| crystal | space group | case | theory | remark | result |
|---|---|---|---|---|---|
| ordered GeS0.375Te0.625 | Cm | neutral lithium interstitial, 32 atoms per supercell, pure elements as reference | DFT (r2SCAN) | doubtful: it includes the strain energy of another functional's geometry | defect formation energy -0.2 eV |
| AuMgBa2 | R3m | - | HISS | - | density of states within about 0.4 eV of the Fermi level 0.806 states/eV per atom |
| SnIrU(10-10) | P-62m | 18.9 Å thick | DFT (LDA) | - | work function 3.5 eV |
| AuPt5V4(101) | P4/mmm | 10.7 Å thick | DFT (r2SCAN) | doubtful | work function 4.5 eV |
| Pd2Cu2Sn | C2/m | (100) surface, 12.6 Å film | DFT (PBEsol) | - | density of states within about 0.2 eV of the Fermi level 0.400 states/eV per atom |
| In2Ni4Sr(101) | I4/mcm | 8.3 Å thick | vdW-DF-cx | - | work function 3.0 eV |
| Mo4SSe3Te4 | P1 | neutral Se-on-Mo antisite (next to 2 S, 2 Se and 2 Te), 24-atom cell, from the pure elements | hybrid DFT (HSE06) | doubtful: it includes the strain energy of another functional's geometry | defect formation energy 4.8 eV |
| Cu3Sr2O5 | Cmmm | calcium on the strontium site, sublattice concentration 1/8 | DFT (r2SCAN) | - | density of states within about 0.4 eV of the Fermi level 0.253 states/eV per atom |
| Al3Mn4Ta | P4/mmm | zirconium on the tantalum site, sublattice concentration 1/4 | DFT (PBEsol) | - | density of states within about 0.4 eV of the Fermi level 0.871 states/eV per atom; spin polarisation near the Fermi level -64.02 %; net spin moment of the cell 23.13 μB; largest spin moment on one atom 1.961 μB |
| Fe2Pt3 | Fdd2 | - | hybrid DFT (HSE06) | - | density of states within about 0.2 eV of the Fermi level 0.335 states/eV per atom; spin polarisation near the Fermi level -26.23 %; largest spin moment on one atom 3.602 μB |
| CuHfSc2 | P4/mmm | - | PET-OMAD-S (machine-learned potential) | without LO-TO splitting | top optical phonon 195 cm-1 |
| Au2Pd5Sb(100) | I4/mmm | 10.2 Å thick | DFT (PBEsol) | - | surface energy 1.5 J/m2 |
| Al2In5As7 | I-4m2 | zinc on the indium site (site 1 of 3), sublattice concentration 1/10 | DFT (PBEsol) | - | substitution energy 0.5 eV |
| Sn6As2Se3S | P-1 | neutral arsenic vacancy defect, periodic cell with 36 atoms | WC | - | density of states within about 0.4 eV of the Fermi level 0.321 states/eV per atom |
| In2CuNi2(11-20) | P3m1 | 6.3 Å thick | r2SCAN+rVV10 | - | surface energy 1.4 J/m2 |
| Sn3AsTe2 | - | (110)-oriented slab, ~12 Å thick, indexed on the ordered crystal's axes, outermost Sn replaced by Hf | DFT (PBEsol) | - | mean distance to the nearest neighbour 2.783 Å; height between the outermost atoms 10.10 Å; distance from a replaced site to the nearest atom of the rest of the film 2.707 Å |
| MoSc2CaO6 | R3 | nitrogen on the oxygen site (4-fold site), sublattice concentration 1/24 | DFT (r2SCAN) | doubtful: two programs disagree under PBEsol | largest spin moment on one atom 1.209 μB |
| Al2Ti6O | - | (0001)-oriented slab, film thickness ~9 Å, plane indexed on the ordered lattice | DFT (PBEsol) | - | work function 4.5 eV |
| Cu2Ni(10-10) | P-3m1 | 10.8 Å thick | hybrid DFT (HSE06) | - | density of states within about 0.2 eV of the Fermi level 0.389 states/eV per atom |
| Bi2Te2O | C2/m | - | SCAN+rVV10 | - | volume 28 Å³/atom |
| W2V2S5Se3 | P3m1 | neutral F interstitial, 36-atom cell | HSE06+D3(BJ) | - | density of states within about 0.4 eV of the Fermi level 0.066 states/eV per atom; spin polarisation near the Fermi level -24.60 %; net spin moment of the cell 4.889 μB; largest spin moment on one atom 1.113 μB |
| Au2ScMg | P6_3/mmc | - | vdW-DF2 | - | density of states within about 0.2 eV of the Fermi level 0.693 states/eV per atom |
| InRhY(10-10) | P-62m | 19.2 Å thick | vdW-DF3-opt1 | doubtful: it includes the strain energy of another functional's geometry | surface energy 1.4 J/m2 |
| CsCu3S2 | P-3m1 | Cl substituting for S, 1 in 12 | r2SCAN0 | doubtful | theoretical widest gap near the Fermi level 2.032 eV |
| In3Ir(100) | Pnma | 11.2 Å thick | DFT (PBEsol) | - | density of states within about 0.4 eV of the Fermi level 0.482 states/eV per atom |
| VZnGa2 | I-4m2 | (100) surface, 3.6 Å film | hybrid DFT (HSE06) | doubtful: the cells may be in different spin or electronic states, so their differences needn't come from the stated change | work function 4.2 eV |
| HoPO4 | - | (110)-oriented slab, about 10 Å thick, with sulfur in place of the outermost oxygen | DFT (r2SCAN) | - | electron affinity 5.7 eV |
| Co5Ru3Si8 | R3 | neutral cobalt vacancy defect (next to 7 Si), periodic cell with 32 atoms | DFT (r2SCAN) | - | density of states within about 0.4 eV of the Fermi level 0.276 states/eV per atom; spin polarisation near the Fermi level -24.69 %; net spin moment of the cell 6.791 μB; largest spin moment on one atom 0.967 μB |
| CuAg5 | P-3m1 | lithium on the copper site, sublattice concentration 1/4 | DFT (r2SCAN) | - | density of states within about 0.4 eV of the Fermi level 0.242 states/eV per atom |
| Fe7B3 | P6_3mc | - | hybrid DFT (HSE06) | - | density of states within about 0.4 eV of the Fermi level 0.264 states/eV per atom; spin polarisation near the Fermi level -34.54 %; largest spin moment on one atom 2.845 μB |
| CoMo2B2(100) | Immm | 6.3 Å thick | DFT (LDA) | doubtful: it includes the strain energy of another functional's geometry | surface energy 4.5 J/m2 |
| FeRuTe4 | P2/m | neutral ruthenium vacancy defect, 24 atoms per supercell, pure elements as reference | DFT (PBEsol) | doubtful | defect formation energy 1.7 eV |